First-principles data

When a Ga atom (bonded to 4 O; 3.06 Å from the defect) at interstitial H (charge +1; as a hydroxyl; nearest metals Ga at 2.4 Å, Zn at 2.6 Å, Ga at 2.6 Å, Ga at 3.1 Å and Zn at 3.1 Å) in amorphous InGaZnO$_4$ (a-InGaZnO$_4$) is calculated with LAK on r²SCAN geometries (remark: such values missed their lab check; a learned potential made the glass), the C_Q(⁷¹Ga) is 16.7 MHz.